Mn2O(PO4) (space group C2/c, no. 15)
functional: r²SCAN+U
Mn 3d PDOS per atom integrated over occupied states: 5.0
mean energy of the filled manganese 3d states measured from the valence band edge: -3.35 eV
P 3p PDOS per atom integrated over occupied states: 1.0
mean energy of the filled phosphorus 3p states measured from the valence band edge: -6.67 eV
O 2p PDOS per atom integrated over occupied states: 5.1
mean energy of the filled oxygen 2p states measured from the valence band edge: -4.33 eV

V2Mo5Cr (space group Pbam)
functional: r2SCAN
V 3d PDOS per atom integrated over occupied states: 3.8
DOS-weighted average of E − E_F over occupied V 3d states: -1.82 eV
Mo 4d PDOS per atom integrated over occupied states: 5.2
DOS-weighted average of E − E_F over occupied Mo 4d states: -2.68 eV
Cr 3d PDOS per atom integrated over occupied states: 5.1
DOS-weighted average of E − E_F over occupied Cr 3d states: -1.94 eV